Simulation summary

compound	system	method	remark	valence band edge of the top half of the slab, referenced to the vacuum level [eV]	lowest unoccupied state in the upper half of the slab, referenced to the vacuum level [eV]
O adsorbed at 3.1 per nm² on Ge(100)-(2×1) with one H terminating each dimer atom	surface area of 1.28 nm² per cell	r2SCAN+rVV10	a rebuilt layer, which a real surface needn't reach; this method missed its lab check on level shifts	-5.04	-3.56
SrTiO$_{3}$(001) (tetragonal, TiO$_{2}$-terminated), bare before adsorption of 2.5 HBr per nm²	surface area of 1.21 nm² per cell	r2SCAN+rVV10	a rebuilt layer, which a real surface needn't reach	-7.14	-4.88
initially bare rutile GeO2(110), after adsorbing 8.4 HCl per nm²	1.07 nm² cell	r2SCAN+rVV10	sensitive to the slab's thickness	-7.10	-5.47
a rearranged form of α-cristobalite SiO2(101) with NH2, after adsorbing 3.7 HCl per nm²	1.63 nm² cell	HSE06//r2SCAN+rVV10	the surface is metastable, as it has a lower form	-7.31	-1.57
F adsorbed on clean GaAs(110), coverage 3.0 nm⁻²	surface area of 1.35 nm² per cell	r2SCAN+rVV10	a rebuilt layer, which a real surface needn't reach; this method missed its lab check on level shifts	-6.11	-4.74
initially clean m-WO$_{3}$(001) after O → 2 Cl exchange at 0.9 O sites per nm²	surface area of 1.08 nm² per cell	HSE06//r2SCAN+rVV10	-	-8.55	-6.59
OH-terminated Si(111) (one OH per top Si) with 0.9 OH per nm² replaced by Cl	surface area of 1.15 nm² per cell	HSE06//r2SCAN+rVV10	r2SCAN+rVV10 missed its lab check on level shifts	-4.95	-3.40
AlN(10$\bar{1}$0):OH,H (one OH per top Al, one H per top N) + 6.5 HCl nm⁻²	surface area of 0.93 nm² per cell	HSE06//r2SCAN+rVV10	a rebuilt layer, which a real surface needn't reach; the starting surface has a lower form	-6.21	-1.03
initially unpassivated 4H-SiC(11$\bar{2}$0) with 22.4 nm⁻² adsorbed F	surface area of 1.07 nm² per cell	r2SCAN+rVV10	a rebuilt layer, which a real surface needn't reach; this method missed its lab check on level shifts	-6.85	-4.74
initially bare anatase TiO2(001), after adsorbing 7.0 HCl per nm²	1.28 nm² cell	HSE06//r2SCAN+rVV10	a rebuilt layer, which a real surface needn't reach; the starting surface has a lower form	-8.70	-4.99
(0001) surface of hexagonal La$_{2}$O$_{3}$, initially bare, after adsorbing 3.3 HBr per square nanometre	surface area of 1.20 nm² per cell	r2SCAN+rVV10	a rebuilt layer, which a real surface needn't reach	-6.39	-2.35
H-adsorbed β-Si$_{3}$N$_{4}$(0001) (rearranged, initially bare, 9.3 atoms/nm²)	surface area of 1.50 nm² per cell	r2SCAN+rVV10	a rebuilt layer, which a real surface needn't reach	-5.37	-2.07